Computed values

Formula; Space group; Method; Result
BaScAuS₃; Cmcm; HSEsol+SOC; "calculated width of the largest electronic gap close to E_F 1.945 eV; calculated energy gap between occupied and unoccupied states 1.945 eV"
PtAgF₆; P3̄1c; PET-MAD-S 1.6 (machine-learned potential); E_f -1.5 eV per atom